Computed values

Ga2AlAs3 (P3m1, #156), ε_[11-20] = +2%, uniaxial by MACE-MPA-0 (machine-learned potential) -> energy relative to the unstrained cell 2.628 meV/atom, uniaxial stress, positive in tension 1.766 GPa
BaSrTi2O6 (Pm, #6), under biaxial strain of -1.6% in the (100) plane by rigid-ion Morse (force field) (remark: doubtful) -> energy relative to the unstrained cell 4.682 meV/atom, mean in-plane stress, positive in tension -3.926 GPa
rock-salt NaF (Fm-3m), +2% uniaxial strain along [110] by DFT-PBE -> energy relative to the unstrained cell 0.968 meV/atom, uniaxial stress, positive in tension 1.358 GPa
HfTi2W3N6 (P3m1, #156), +2% (0001) biaxial strain, out-of-plane dimension fixed by PET-OMAD-S (machine-learned potential) -> energy relative to the unstrained cell 16.03 meV/atom, mean in-plane stress, positive in tension 12.17 GPa
MoP (P-6m2), -2.4% uniaxial strain along [0001] by SevenNet-0 (machine-learned potential) -> energy relative to the unstrained cell 5.960 meV/atom, uniaxial stress, positive in tension -5.390 GPa
MgZnO2 (C2/m, #12), ε_[010] = +2%, uniaxial by MACE-MPA-0 (machine-learned potential) -> energy relative to the unstrained cell 2.725 meV/atom, uniaxial stress, positive in tension 4.285 GPa
SnGe (Imm2), -0.5% biaxial strain in the (001) plane by PET-OMAD-S (machine-learned potential) -> energy relative to the unstrained cell 0.318 meV/atom, mean in-plane stress, positive in tension -0.357 GPa
WMo2 (Fmmm, #69), ε_[010] = +2%, uniaxial by EAM (force field) -> energy relative to the unstrained cell 6.653 meV/atom, uniaxial stress, positive in tension 6.784 GPa
ScIn3O6 (R3), -3% uniaxial strain along [0001], other dimensions held by MACE-MPA-0 (machine-learned potential) -> energy relative to the unstrained cell 7.883 meV/atom, uniaxial stress, positive in tension -6.586 GPa
CoNi2Si6 (Immm, #71), under biaxial strain of -1% in the (001) plane by MACE-MPA-0 (machine-learned potential) -> energy relative to the unstrained cell 2.469 meV/atom, mean in-plane stress, positive in tension -3.054 GPa
BaPbSn2O6 (Amm2, #38), under biaxial strain of +2% in the (001) plane by SevenNet-l3i5 (machine-learned potential) -> energy relative to the unstrained cell 9.400 meV/atom, mean in-plane stress, positive in tension 5.026 GPa
Mg7ZnO8 (P2/m), +3% biaxial strain in the (010) plane by rigid-ion Morse (force field) -> energy relative to the unstrained cell 17.30 meV/atom, mean in-plane stress, positive in tension 9.365 GPa
BiSb3Se3Te3, nanosheet, +1% in-plane uniaxial strain perpendicular to the shortest lattice vector by DFT-PBEsol -> energy relative to the unstrained cell 0.511 meV/atom, uniaxial stress, positive in tension 0.559 N/m
Pb4S3Se (Cmmm), +1.5% biaxial strain in the (001) plane by DFT (LDA) -> energy relative to the unstrained cell 3.807 meV/atom, mean in-plane stress, positive in tension 1.600 GPa
LiCa3MgB3N6 (R-3m, #166), +3.6% (0001) biaxial strain, out-of-plane dimension fixed by DFT-r2SCAN -> energy relative to the unstrained cell 22.33 meV/atom, mean in-plane stress, positive in tension 7.615 GPa
Pb2ZrTiO6 (P4mm, #99), under biaxial strain of -3% in the (001) plane by DFT-HSE06 (remark: doubtful: it includes the strain energy of another functional's geometry) -> energy relative to the unstrained cell 6.336 meV/atom
InGa2Al3P6 (Pm, #6), under biaxial strain of +1% in the (010) plane by PET-OMat-S (machine-learned potential) -> energy relative to the unstrained cell 2.137 meV/atom, mean in-plane stress, positive in tension 1.573 GPa
Ba4BiSb (I4mm), -3% biaxial strain in the (001) plane, other dimensions held by DFT-r2SCAN -> energy relative to the unstrained cell 14.93 meV/atom, mean in-plane stress, positive in tension -1.763 GPa
rutile HfO2, under biaxial strain of +1% in the (001) plane by DFT-PBE -> energy relative to the unstrained cell 2.615 meV/atom, mean in-plane stress, positive in tension 3.527 GPa
β-NaS, +1% (0001) biaxial strain, out-of-plane dimension fixed by DFT-PBEsol -> energy relative to the unstrained cell 0.564 meV/atom, mean in-plane stress, positive in tension 0.769 GPa
Mn2CoNi (Pmmm, #47), -1.5% (001) biaxial strain, out-of-plane dimension fixed by PET-OMat-S (machine-learned potential) -> energy relative to the unstrained cell 9.468 meV/atom, mean in-plane stress, positive in tension -10.25 GPa
Ru5Pt (Pmmn, #59), under biaxial strain of -0.75% in the (001) plane by MACE-MPA-0 (machine-learned potential) -> energy relative to the unstrained cell 3.483 meV/atom, mean in-plane stress, positive in tension -5.368 GPa
delta′-Ti2N, under biaxial strain of +2% in the (100) plane by GFN1-xTB (tight binding) -> energy relative to the unstrained cell 4.332 meV/atom, mean in-plane stress, positive in tension 2.829 GPa
In2GaAlO6 (R3, #146), under biaxial strain of +0.75% in the (11-20) plane by SevenNet-l3i5 (machine-learned potential) -> energy relative to the unstrained cell 1.045 meV/atom, mean in-plane stress, positive in tension 1.997 GPa
Cd2HgTe3 (I-4m2, #119), -2.4% (001) biaxial strain, out-of-plane dimension fixed by Stillinger-Weber (force field) -> energy relative to the unstrained cell 11.95 meV/atom, mean in-plane stress, positive in tension -2.461 GPa
SnSiGe2 (R3m, #160), under biaxial strain of +1.6% in the (0001) plane by GFN1-xTB (tight binding) -> energy relative to the unstrained cell 4.508 meV/atom, mean in-plane stress, positive in tension 1.782 GPa
Ba2TiSnO6 (P4/mmm), -0.8% biaxial strain in the (100) plane by DFT-PBEsol -> energy relative to the unstrained cell 1.993 meV/atom, mean in-plane stress, positive in tension -2.788 GPa
ScInGa2N4 (Pm, #6), +4.5% strain along [100], no Poisson relaxation by DFT-PBE -> energy relative to the unstrained cell 18.41 meV/atom, uniaxial stress, positive in tension 9.593 GPa
Co2Pt3PdSi3 (Amm2, #38), ε_[100] = +2.25%, uniaxial by DFT-PBEsol (remark: doubtful) -> energy relative to the unstrained cell 1.557 meV/atom, uniaxial stress, positive in tension 1.755 GPa
Rb4PtPdF12 (R-3m), -0.8% biaxial strain in the (0001) plane by PET-OMat-S (machine-learned potential) -> energy relative to the unstrained cell 0.198 meV/atom, mean in-plane stress, positive in tension -0.214 GPa
Ba4P2FCl (C2/m), +0.5% biaxial strain in the (010) plane by DFT-PBEsol -> energy relative to the unstrained cell 0.201 meV/atom, mean in-plane stress, positive in tension 0.256 GPa
Y3TlZnP4 (P-43m), +1.6% biaxial strain in the (001) plane by WC -> energy relative to the unstrained cell 2.908 meV/atom, mean in-plane stress, positive in tension 0.997 GPa